Relaxed structures from a DFT study of these cases:
- a regular Si-Si bond with added NH near the interface of SiO2 on Si0.5Ge0.5(001) strained to Si
- a regular Si-Si bond near the interface of SiO2 on Si0.5Ge0.5(001) strained to Si

They can include metastable forms and reference structures, such as a clean host or a free molecule. Learned potentials proposed many of the starting structures, and made any amorphous part.

A periodic cell (Ge44H7NO69Si89), relaxed in r2SCAN:
210
Lattice="10.8886 0 0 0 10.8886 0 0.5626 0.159 30.5215" pbc="T T T"
O 2.869 8.15 0.132
O 8.384 2.662 0.252
Si 4.405 4.138 0.633
Si 1.696 7.076 0.583
Si 3.937 9.313 0.625
Si 1.32 1.236 0.71
Si 7.505 7.341 0.749
Si 9.141 9.096 0.735
Si 7.288 1.539 0.766
Si 9.453 3.777 0.837
Si 2.804 5.385 1.863
Ge 5.626 8.22 1.934
Ge 5.726 2.792 2.05
Si 8.316 5.489 1.989
Ge 0.141 8.223 1.953
Si 2.812 10.867 2.001
Si 8.284 10.811 2.11
Ge 0.112 2.63 2.176
Ge 4.214 6.751 3.296
Ge 4.222 1.378 3.353
Si 1.541 4.076 3.393
Ge 9.718 6.785 3.42
Si 1.493 9.537 3.422
Si 7.028 4.151 3.468
Si 6.885 9.543 3.477
Ge 9.627 1.253 3.55
Si 2.884 8.16 4.729
Si 2.894 2.754 4.784
Si 8.328 2.752 4.846
Ge 0.176 5.389 4.843
Ge 5.561 5.422 4.825
Si 8.313 8.183 4.788
Ge 0.148 10.792 4.917
Ge 5.536 10.888 4.862
Ge 1.554 1.362 6.208
Ge 6.968 1.384 6.239
Si 4.203 4.071 6.233
Si 9.671 4.055 6.245
Ge 1.579 6.804 6.204
Ge 6.983 6.81 6.211
Si 4.161 9.493 6.203
Si 9.617 9.476 6.269
Ge 0.165 2.722 7.642
Si 2.876 5.409 7.635
Si 8.307 5.393 7.608
Ge 0.163 8.158 7.629
Ge 5.586 8.2 7.617
Si 2.844 10.832 7.608
Si 8.292 10.858 7.638
Ge 5.593 2.759 7.655
Ge 4.187 1.326 8.996
Si 1.558 4.045 9.03
Ge 9.669 6.746 9.009
Ge 4.215 6.8 9.045
Si 1.518 9.518 9.039
Si 6.956 9.53 9.04
Ge 9.632 1.352 9.055
Si 6.991 4.088 9.056
Si 2.897 2.71 10.425
Ge 11.037 5.337 10.42
Si 2.868 8.197 10.439
Si 8.322 8.153 10.367
Ge 5.551 10.864 10.437
Si 8.309 2.755 10.477
Ge 5.608 5.413 10.464
Ge 11.025 10.844 10.454
Ge 1.555 1.347 11.843
Si 4.233 4.035 11.838
Ge 1.559 6.726 11.787
Ge 7.033 6.808 11.845
Si 9.608 9.475 11.786
Ge 6.904 1.388 11.858
Si 9.665 4.074 11.895
Si 4.169 9.558 11.866
Ge 10.995 8.089 13.12
Si 8.203 10.779 13.144
Si 2.924 5.366 13.22
Ge 5.626 8.235 13.185
Ge 11.084 2.733 13.262
Si 8.349 5.436 13.311
Si 2.85 10.888 13.325
Ge 5.569 2.788 13.375
Ge 9.576 1.248 14.44
Ge 4.438 6.678 14.549
Si 1.641 9.222 14.472
Si 1.588 4.089 14.666
Ge 9.638 6.87 14.743
Si 6.908 9.559 14.683
Ge 4.127 1.429 14.818
Si 7.057 4.105 14.763
Si 3.022 7.994 15.835
N 0.613 9.542 15.816
Si 8.395 2.616 15.989
Ge 11.097 5.437 16.043
Si 8.288 8.335 16.129
Ge 5.566 10.916 16.144
Si 10.635 10.957 16.133
Ge 5.885 5.637 16.18
Si 3.014 3.034 16.261
O 0.875 1.167 16.55
H 0.924 9.126 16.687
Si 10.018 3.734 17.271
Si 1.807 6.63 17.312
Si 3.969 9.545 17.273
Si 4.193 4.664 17.421
Si 7.169 1.229 17.457
Si 9.212 9.926 17.59
Si 0.759 2.182 17.804
O 2.298 2.712 17.765
Ge 6.948 7.227 17.779
H 2.915 10.434 17.846
O 2.999 5.685 17.928
O 8.066 10.939 18.177
H 9.466 4.191 18.549
O 1.037 7.404 18.538
O 6.626 2.178 18.656
O 4.906 4.162 18.795
O 9.873 9.076 18.834
Si 5.293 8.572 18.888
O 11.213 1.287 19.084
Si 6.236 3.527 19.446
Si 10.619 7.755 19.431
O 7.487 4.565 19.499
O 9.609 6.475 19.476
Si 8.017 6.107 19.686
O 5.829 9.885 19.733
O 4.729 7.537 20.04
Si 10.925 1.265 20.67
O 5.834 3.126 20.942
O 11.13 8.163 20.913
O 9.332 1.174 21.008
O 0.645 2.633 21.242
O 7.793 6.414 21.281
Si 5.621 10.408 21.254
O 0.726 10.806 21.266
O 4.651 0.8 21.375
O 3.245 2.967 21.577
Si 4.562 7.665 21.653
Si 4.71 2.359 21.804
O 7.055 10.848 21.827
O 1.589 4.982 21.941
Si 10.976 9.448 21.889
O 3.04 7.273 22.023
Si 8.603 0.226 22.116
Si 1.773 3.365 22.125
O 4.939 9.186 22.082
O 9.389 9.698 22.133
O 5.526 6.654 22.456
Si 7.035 6.14 22.695
Si 2.341 6.08 22.858
O 7.033 4.574 23.14
O 5.222 2.56 23.329
O 0.819 9.163 23.292
O 8.734 0.939 23.552
O 1.508 2.856 23.632
O 3.491 5.247 23.637
O 7.683 6.998 23.907
O 1.36 6.696 23.978
Si 6.249 3.535 24.122
H 1.994 3.247 24.367
Si 0.676 8.071 24.473
O 10.023 7.759 24.748
Si 8.112 1.215 25.009
O 7.255 2.589 24.959
O 5.399 4.42 25.182
Si 3.954 5.131 25.171
Si 8.592 7.237 25.224
O 7.194 10.824 25.445
O 2.803 4.191 25.834
O 4.044 6.591 25.841
O 1.355 8.629 25.811
O 9.356 1.435 26.017
O 8.741 5.828 26.026
O 7.983 8.386 26.198
O 5.456 8.838 26.215
Si 6.898 9.567 26.435
H 2.832 10.612 26.356
O 0.792 2.683 26.665
Si 4.56 7.677 26.926
Si 2.157 9.452 26.947
Si 10.184 2.237 27.142
Si 2.068 3.558 27.127
O 9.386 3.615 27.479
Si 8.992 5.193 27.495
O 3.27 8.423 27.566
O 3.144 2.609 27.864
O 5.301 4.167 27.924
O 6.935 10.173 27.942
O 5.431 6.849 28.024
O 1.653 4.779 28.088
O 1.117 9.972 28.075
O 5.417 1.463 28.247
O 10.208 6.035 28.193
O 7.623 5.354 28.335
O 10.367 1.196 28.378
Si 4.6 2.827 28.528
Si 6.039 5.459 28.599
Si 6.176 0.24 29.004
Si 0.604 5.534 29.055
Si 11.028 10.774 29.082
O 9.916 9.748 29.68
O 1.422 6.728 29.775
H 7.765 7.27 29.841
O 5.103 10.227 29.82
O 7.261 0.92 29.98
O 4.458 3.122 30.116
O 10.931 4.467 30.119
H 2.457 2.284 30.225
O 5.768 5.388 30.204
O 0.943 0.336 30.406

A periodic cell (Ge44H7NO69Si89), relaxed in r2SCAN:
210
Lattice="10.8886 0 0 0 10.8886 0 0.5626 0.159 30.5215" pbc="T T T"
O 2.876 8.156 0.136
O 8.39 2.663 0.258
Si 4.415 4.141 0.629
Si 1.704 7.081 0.589
Si 3.951 9.316 0.623
Si 1.327 1.244 0.706
Si 7.297 1.534 0.767
Si 7.514 7.345 0.765
Si 9.155 9.097 0.752
Si 9.453 3.779 0.851
Si 2.815 5.39 1.867
Ge 5.633 8.227 1.946
Si 8.323 5.494 2.005
Ge 0.155 8.227 1.969
Si 2.826 10.88 1.995
Ge 5.736 2.797 2.051
Si 8.295 10.816 2.122
Ge 0.117 2.631 2.183
Ge 4.219 6.761 3.308
Ge 4.23 1.388 3.359
Si 1.547 4.083 3.398
Ge 9.726 6.791 3.435
Si 1.51 9.555 3.427
Si 7.033 4.157 3.479
Si 6.893 9.551 3.488
Ge 9.634 1.262 3.566
Si 2.893 8.178 4.743
Si 2.904 2.768 4.792
Ge 5.571 5.435 4.836
Si 8.322 8.194 4.801
Si 8.337 2.765 4.861
Ge 0.187 5.398 4.857
Ge 0.17 10.81 4.93
Ge 5.546 10.901 4.872
Ge 1.566 1.388 6.231
Si 4.209 4.088 6.241
Ge 1.584 6.823 6.217
Ge 6.989 6.825 6.229
Si 4.171 9.513 6.222
Ge 6.977 1.397 6.252
Si 9.678 4.07 6.265
Si 9.637 9.487 6.272
Si 2.887 5.433 7.644
Si 8.315 5.411 7.629
Ge 5.595 8.219 7.638
Si 2.856 10.858 7.632
Si 8.322 10.875 7.637
Ge 0.179 2.753 7.673
Ge 5.6 2.779 7.663
Ge 0.164 8.17 7.651
Ge 4.198 1.362 9.021
Ge 9.667 6.765 9.044
Si 6.993 9.55 9.038
Ge 9.65 1.363 9.073
Si 1.565 4.099 9.059
Si 6.995 4.101 9.071
Ge 4.219 6.817 9.066
Si 1.524 9.536 9.053
Si 2.904 2.763 10.446
Si 8.318 8.17 10.407
Ge 5.613 10.903 10.418
Si 8.324 2.771 10.487
Ge 5.614 5.427 10.484
Ge 11.052 5.39 10.474
Si 2.871 8.221 10.458
Ge 11.038 10.854 10.482
Ge 1.572 1.384 11.848
Si 9.61 9.492 11.824
Si 4.244 9.583 11.811
Ge 6.934 1.413 11.885
Si 4.229 4.085 11.882
Si 9.677 4.079 11.913
Ge 1.549 6.801 11.864
Ge 7.021 6.814 11.887
Ge 5.588 8.236 13.213
Ge 10.985 8.163 13.236
Si 8.221 10.798 13.186
Si 2.983 10.947 13.231
Ge 11.063 2.716 13.292
Si 2.905 5.419 13.272
Si 8.363 5.441 13.327
Ge 5.588 2.816 13.381
Si 1.619 9.509 14.428
Ge 9.591 1.221 14.54
Ge 4.269 6.843 14.649
Si 1.573 4.093 14.673
Si 6.897 9.543 14.685
Ge 4.186 1.446 14.838
Si 7.038 4.142 14.777
Ge 9.643 6.841 14.797
Si 0.301 10.835 15.723
Si 8.368 2.623 16.017
Si 2.787 8.186 15.955
Ge 11.094 5.4 16.107
Si 8.215 8.252 16.128
Si 3.005 3.036 16.247
Ge 5.794 5.68 16.155
Ge 5.595 10.888 16.179
O 1.171 1.154 16.406
N 10.793 9.91 17.107
Si 10.049 3.627 17.282
Si 4.162 4.659 17.409
Si 1.743 6.648 17.403
Si 3.983 9.576 17.368
Si 7.264 1.139 17.465
Si 0.822 2.076 17.715
Si 9.245 9.59 17.684
O 2.308 2.744 17.776
Ge 6.934 7.121 17.8
H 0.644 9.955 17.8
O 3.004 5.724 17.934
O 8.326 10.908 18.039
H 3.066 10.529 18.066
H 9.6 3.988 18.633
O 6.664 2.003 18.713
O 4.923 4.036 18.713
O 0.952 7.314 18.678
Si 5.33 8.502 18.91
O 0.407 1.189 19.013
O 9.545 8.762 19.072
Si 6.225 3.393 19.414
O 7.486 4.416 19.456
O 9.611 6.199 19.584
Si 10.516 7.551 19.582
Si 7.993 5.948 19.692
O 5.913 9.805 19.747
O 4.743 7.481 20.062
Si 10.956 1.157 20.597
O 9.361 1.084 20.945
O 5.797 3.076 20.922
O 11.04 8.005 21.048
O 0.669 2.514 21.205
O 0.718 10.664 21.175
O 4.659 0.734 21.342
O 7.697 6.308 21.26
Si 5.648 10.353 21.254
O 3.234 2.89 21.597
Si 4.55 7.62 21.67
Si 4.703 2.287 21.799
O 7.067 10.822 21.841
O 1.573 4.91 21.917
Si 10.958 9.37 21.922
O 3.02 7.222 22.007
Si 8.619 0.211 22.109
Si 1.752 3.29 22.11
O 4.939 9.144 22.081
O 9.393 9.683 22.212
O 5.492 6.62 22.513
Si 6.997 6.076 22.707
Si 2.313 6.023 22.833
O 6.997 4.513 23.151
O 5.227 2.475 23.322
O 0.841 9.145 23.318
O 8.736 0.993 23.514
O 1.456 2.807 23.62
O 3.461 5.198 23.623
O 1.333 6.646 23.95
O 7.69 6.936 23.892
Si 6.221 3.47 24.132
H 1.915 3.223 24.357
Si 0.675 8.025 24.473
O 10.015 7.732 24.73
Si 8.128 1.2 24.99
O 7.232 2.55 24.989
O 5.354 4.353 25.177
Si 3.932 5.106 25.157
Si 8.591 7.196 25.211
O 7.244 10.78 25.41
O 2.767 4.203 25.84
O 4.063 6.574 25.808
O 1.347 8.546 25.828
O 9.375 1.426 25.995
O 8.752 5.792 26.02
O 7.977 8.339 26.189
O 5.464 8.831 26.199
H 2.805 10.561 26.314
Si 6.915 9.544 26.417
O 0.799 2.669 26.683
Si 4.573 7.659 26.901
Si 2.152 9.406 26.937
Si 10.189 2.217 27.14
Si 2.074 3.548 27.141
O 9.388 3.591 27.488
Si 9.007 5.172 27.495
O 3.284 8.396 27.553
O 3.17 2.6 27.851
O 5.329 4.154 27.921
O 6.951 10.169 27.918
O 5.448 6.834 27.999
O 1.673 4.753 28.128
O 1.124 9.941 28.07
O 10.23 6.016 28.178
O 5.436 1.454 28.251
O 7.644 5.352 28.343
O 10.364 1.164 28.367
Si 4.62 2.82 28.526
Si 6.057 5.452 28.593
Si 6.199 0.226 28.996
Si 0.615 5.529 29.066
Si 11.043 10.755 29.078
O 9.935 9.737 29.695
O 1.425 6.732 29.782
O 5.129 10.209 29.812
H 7.779 7.272 29.855
O 7.282 0.903 29.98
O 4.471 3.122 30.113
O 10.926 4.479 30.137
H 2.456 2.311 30.231
O 5.773 5.393 30.197
O 0.971 0.338 30.386

A periodic cell (Ge44H7NO69Si89), relaxed in HSE06:
210
Lattice="10.8886 0 0 0 10.8886 0 0.5626 0.159 30.5215" pbc="T T T"
O 2.88 8.153 0.15
O 8.383 2.668 0.274
Si 4.415 4.157 0.628
Si 1.709 7.079 0.598
Si 3.951 9.313 0.636
Si 1.329 1.229 0.707
Si 7.292 1.537 0.771
Si 7.522 7.347 0.782
Si 9.159 9.103 0.758
Si 9.448 3.78 0.864
Si 2.822 5.399 1.877
Si 8.321 5.494 2.02
Ge 0.154 8.227 1.974
Ge 5.637 8.226 1.954
Si 2.816 10.867 2.006
Ge 5.727 2.799 2.051
Si 8.292 10.819 2.124
Ge 0.122 2.626 2.18
Ge 4.219 6.767 3.318
Ge 4.222 1.388 3.359
Si 1.55 4.084 3.396
Ge 9.725 6.793 3.441
Si 1.506 9.549 3.439
Si 7.027 4.157 3.482
Si 6.893 9.554 3.491
Ge 9.632 1.264 3.567
Si 2.901 2.77 4.793
Ge 5.568 5.436 4.84
Si 2.891 8.179 4.751
Si 8.32 8.198 4.801
Si 8.333 2.768 4.86
Ge 0.188 5.396 4.856
Ge 0.164 10.81 4.933
Ge 5.542 10.903 4.871
Ge 1.562 1.39 6.23
Si 4.203 4.089 6.242
Ge 1.583 6.821 6.219
Ge 6.988 6.827 6.228
Si 4.167 9.517 6.223
Ge 6.974 1.398 6.25
Si 9.674 4.072 6.261
Si 9.631 9.489 6.273
Si 2.884 5.433 7.644
Si 8.313 5.411 7.625
Ge 0.161 8.171 7.647
Ge 5.591 8.222 7.635
Si 2.853 10.859 7.63
Si 8.317 10.877 7.636
Ge 0.174 2.755 7.67
Ge 5.597 2.781 7.659
Ge 4.193 1.366 9.017
Ge 9.662 6.767 9.04
Si 1.521 9.538 9.046
Si 6.989 9.552 9.034
Ge 9.644 1.367 9.07
Si 1.561 4.101 9.055
Si 6.993 4.104 9.065
Ge 4.214 6.821 9.064
Si 2.899 2.766 10.44
Si 8.312 8.172 10.399
Ge 5.609 10.907 10.412
Si 8.317 2.775 10.482
Ge 5.611 5.429 10.475
Ge 11.048 5.394 10.468
Si 2.865 8.226 10.453
Ge 11.033 10.855 10.473
Ge 1.567 1.384 11.838
Si 9.604 9.494 11.813
Si 4.236 9.588 11.802
Ge 6.927 1.417 11.881
Si 4.223 4.088 11.872
Si 9.669 4.084 11.902
Ge 1.544 6.806 11.86
Ge 7.015 6.817 11.878
Ge 5.579 8.24 13.2
Ge 10.979 8.171 13.229
Si 8.214 10.796 13.174
Si 2.977 10.949 13.224
Ge 11.055 2.72 13.276
Si 2.903 5.421 13.261
Si 8.355 5.443 13.314
Ge 5.578 2.82 13.374
Si 1.614 9.516 14.425
Ge 9.584 1.225 14.523
Ge 4.262 6.847 14.64
Si 1.567 4.093 14.653
Si 6.888 9.546 14.671
Ge 4.174 1.447 14.83
Si 7.031 4.149 14.764
Ge 9.632 6.846 14.782
Si 0.295 10.849 15.714
Si 2.78 8.188 15.945
Si 8.359 2.626 15.993
Ge 11.089 5.404 16.077
Ge 5.79 5.689 16.144
Si 8.201 8.253 16.113
Si 2.985 3.037 16.233
Ge 5.585 10.888 16.165
O 1.158 1.171 16.398
N 10.781 9.927 17.094
Si 10.036 3.64 17.251
Si 7.257 1.145 17.443
Si 4.151 4.659 17.388
Si 1.735 6.645 17.384
Si 3.978 9.573 17.358
Si 0.806 2.094 17.703
Si 9.233 9.597 17.658
O 2.289 2.76 17.76
Ge 6.928 7.125 17.798
H 0.627 9.97 17.79
O 2.996 5.725 17.91
O 8.314 10.911 18.012
H 3.06 10.523 18.054
H 9.574 4.022 18.592
O 6.665 2.018 18.684
O 4.92 4.038 18.685
O 0.933 7.305 18.651
Si 5.321 8.51 18.909
O 0.384 1.223 19.006
O 9.528 8.751 19.033
Si 6.216 3.397 19.395
O 7.474 4.422 19.451
O 9.603 6.204 19.589
Si 10.505 7.556 19.558
Si 7.987 5.948 19.693
O 5.896 9.813 19.742
O 4.739 7.493 20.064
Si 10.942 1.186 20.59
O 5.776 3.072 20.895
O 9.353 1.116 20.953
O 11.037 8.037 21.009
O 0.661 2.54 21.194
Si 5.639 10.363 21.246
O 0.704 10.693 21.157
O 4.644 0.738 21.336
O 7.692 6.299 21.261
O 3.222 2.896 21.593
Si 4.552 7.633 21.67
Si 4.689 2.29 21.783
O 7.058 10.838 21.822
O 1.575 4.923 21.918
Si 10.947 9.394 21.891
O 3.026 7.231 22.006
Si 8.608 0.225 22.099
Si 1.744 3.304 22.104
O 4.938 9.156 22.079
O 9.382 9.699 22.175
O 5.5 6.644 22.514
Si 6.997 6.083 22.709
Si 2.308 6.041 22.831
O 6.975 4.523 23.157
O 5.219 2.48 23.3
O 0.821 9.166 23.288
O 8.722 0.979 23.516
O 1.441 2.815 23.609
O 3.446 5.221 23.632
O 1.315 6.675 23.927
O 7.705 6.932 23.891
Si 6.201 3.471 24.122
H 1.888 3.233 24.349
Si 0.667 8.056 24.451
O 10.013 7.767 24.735
Si 8.114 1.205 24.988
O 7.214 2.548 24.971
O 5.324 4.333 25.172
Si 3.917 5.109 25.161
Si 8.596 7.213 25.21
O 7.233 10.791 25.425
O 2.742 4.219 25.841
O 4.07 6.569 25.816
O 1.36 8.586 25.791
O 9.361 1.449 25.986
O 8.773 5.817 26.026
O 7.966 8.353 26.18
O 5.458 8.831 26.209
H 2.814 10.585 26.334
Si 6.903 9.552 26.423
O 0.794 2.669 26.687
Si 4.566 7.66 26.905
Si 2.148 9.42 26.927
Si 10.18 2.224 27.134
Si 2.063 3.554 27.142
O 9.389 3.604 27.483
Si 9.011 5.185 27.496
O 3.27 8.397 27.538
O 3.171 2.618 27.845
O 5.343 4.155 27.926
O 6.93 10.177 27.924
O 5.433 6.834 28.007
O 1.656 4.747 28.137
O 1.105 9.938 28.052
O 10.229 6.02 28.194
O 10.351 1.159 28.349
O 5.421 1.461 28.276
O 7.642 5.37 28.33
Si 4.615 2.834 28.531
Si 6.058 5.458 28.593
Si 6.19 0.232 29.009
Si 0.61 5.528 29.079
Si 11.036 10.756 29.066
O 9.938 9.742 29.702
O 1.434 6.718 29.797
O 5.13 10.216 29.835
H 7.792 7.263 29.875
O 7.277 0.909 29.986
O 4.449 3.155 30.109
O 10.915 4.49 30.153
O 5.783 5.397 30.196
H 2.499 2.288 30.253
O 0.975 0.348 30.361
